Simulation summary

Within HISS, an N dangling bond (backed by two Si) with Se in place of the N near the interface of nitrided SiO2 on Si(001) (z = 2.0 Å into amorphous SiO2, with z = 0 at interface 2) (remark: one site in one model; not checked against measurements) is found to have a passivation reaction energy (negative if exothermic) exchanging atoms with trigonal Se and N2 molecules (Fermi level at mid-gap of Si) of -0.10 eV.